Computed values

At the r2SCAN+rVV10 level, RuPS (P21/c, no. 14) shows a net spin moment of 0.0 μ_B/atom.

According to r2SCAN+U, MgCoMnF6 (Cmmm, no. 65) has a net spin moment of 0.6 μ_B/atom.

According to DFT-r2SCAN, TlAl2PS6 (I422, no. 97) has a net spin moment of 0.0 μ_B/atom.

At the DFT-r2SCAN level, Ca2Mn2PdAs3 (P63/mmc, no. 194) shows a net spin moment of 0.0 μ_B/atom.

According to DFT-r2SCAN, HfFeNi2B2 (Cmmm, no. 65) has a net spin moment of 0.0 μ_B/atom.

At the DFT-r2SCAN level, K3LiIrO4 (C2/m, no. 12) shows a net spin moment of 0.0 μ_B/atom.

According to DFT-r2SCAN, Na5Ni2Sn5As6 (P3m1, no. 156) has a net spin moment of 0.0 μ_B/atom.

According to DFT-r2SCAN, AcMg3P3 (P63/mmc, no. 194) has a net spin moment of 0.0 μ_B/atom.